Computed values

[PBEsol] Nb at the coincidence interface of Mo(110) with bcc Ta(110), one solute atom per 0.63 nm², matched at 9:8 surface cells, rotated by 19.5°, Ta strained by 1.1% and 1.1% (remark: the same calculation in r2SCAN missed its lab check; an idealized interface, with no sites tried inside the Ta; an atom of the conductor has entered the other material): Rice-Wang change in the work of separation per solute atom (negative if embrittling) (solute on the Ta fracture surface) = 1.68 eV
[BEEF-vdW on rev-vdW-DF2 geometries] bare (-111) surface of the monoclinic polymorph of HfO2, ordered monolayer of the thiol C11H22S (R-SH → RS* + H*, R = undec-10-enyl, H* on a surface anion) (remark: this kind of calculation missed its lab check; at one density or more, protons moved, so the layer isn't quite the equation's product): packing density with the lowest energy per molecule (out of 2.29 and 4.58) = 2.29 molecules/nm²
[HSE06 ΔSCF on r2SCAN geometries] diamond cubic Si (Fd-3m), Ge_Si–Li_i complex, charge +1, atom: Ge with 4 Si at 2.38 to 2.44 Å and 1 Li at 2.44 Å, part of the defect (remark: such values missed their lab check; one k-point can split like atoms by about 0.3 eV): core-level Ge 2p binding-energy shift (relative to Ge on Si's site at charge 0) = 0.52 eV
[ωB97M-V//ωB97X-D3(BJ)] gas-phase electron-impact dissociative ionization e + FeI2(CO) → FeI2⁺ + CO + 2e (remark: not checked against measurements; a ground state's spin is unsure): thermochemical threshold energy at 0 K = 10.07 eV
[r2SCAN+rVV10//rev-vdW-DF2] reaction SiN(CH3)2* + H* → HN(CH3)2* + Si* on Mo/Si-terminated tetragonal MoSi2(110) (remark: not checked against measurements): reaction energy (each species adsorbed separately) = -0.37 eV
[RPBE//rev-vdW-DF2] loss of one H atom from adsorbed CCH2CH2CH(O)CHC to the Ru(0001) surface, leaving CCH2CHCH(O)CHC* and H* (remark: not checked against measurements): reaction energy (each species adsorbed separately) = 0.47 eV
[harmonic transition-state theory on r2SCAN+rVV10//rev-vdW-DF2] splitting of CH3C(CH)N* into co-products CH3CN* and CH* on the (110) face of molybdenum (remark: the same calculation in rev-vdW-DF2 missed its lab check on barriers): log10 of the forward rate constant in s⁻¹ (200 °C) = 7.7, log10 of the forward rate constant in s⁻¹ (300 °C) = 8.7, log10 of the forward rate constant in s⁻¹ (400 °C) = 9.4, log10 of the backward rate constant in s⁻¹ (300 °C, per site at unit coverages) = 0.4
[RPBE//r2SCAN+rVV10] bare W(110), reaction HexSH → C6H13S* + H* (by S-H scission; HexSH = hexanethiol), 1.13 nm² cell (remark: not checked against measurements): reaction energy (from the separated reactants to the adsorbed products) = -2.11 eV
[rev-vdW-DF2] the reaction Al(CH3)2* + TiBr4* → Al(CH3)2Br* + TiBr3* on Al-terminated Al3Ti(110) (remark: this method missed its lab check; the program warned about an electronic state; further bonds break past the saddle): activation barrier from the separately adsorbed reactants = 0.34 eV
[HSE06 + Boltzmann transport with a constant relaxation time] Y2RhSi3 (P63/mmc), r2SCAN structure (remark: the same calculation in r2SCAN missed its lab check on Hall coefficients for a constant mean free path): ordinary weak-field Hall coefficient at 295 K (negative if electron-like) (field along a) = 2.86 ×10⁻¹⁰ m³/C, ordinary weak-field Hall coefficient at 295 K (negative if electron-like) (field along c) = 30.9 ×10⁻¹⁰ m³/C, ordinary weak-field Hall coefficient at 295 K (negative if electron-like) (averaged over directions) = 12.2 ×10⁻¹⁰ m³/C
[r2SCAN+rVV10] hydroxylated α-cristobalite SiO2(101) with 4.9 single silanols per nm², reaction O-Hf(C5H5)(OH)2* + H2O → O-Hf(OH)3* + CpH (co-reactant's ligand exchange; following O-H* + HfCp(NMe2)3 → O-Hf(C5H5)(NMe2)2* + HNMe2 and then O-Hf(C5H5)(NMe2)2* + H2O → O-Hf(C5H5)(NMe2)(OH)* + HNMe2 and then O-Hf(C5H5)(NMe2)(OH)* + H2O → O-Hf(C5H5)(OH)2* + HNMe2; the grafted Hf is bonded to one O of the surface), 1.63 nm² simulation cell (remark: not checked against measurements): adsorption energy before reaction (negative if bound) = -0.75 eV, reaction energy (from the separated reactants to the separated products) = 0.39 eV, reaction energy (from the separated reactants to the separated products, at the best site found) = 0.23 eV, reaction energy (from the separated reactants to the adsorbed products, before desorption) = -0.09 eV, desorption energy of the gaseous product = 0.48 eV
[rev-vdW-DF2//r2SCAN+rVV10] clean (111) surface of copper, MoCl5 adsorbed on a full inhibitor layer of acetylacetone (enol) (bound by Hacac → C5H7O2* + ½ H2; 2.7 per nm²), less one molecule per cell,, 1.48 nm² periodic slab model (remark: not checked against measurements): molecular adsorption energy (negative if bound) = -3.03 eV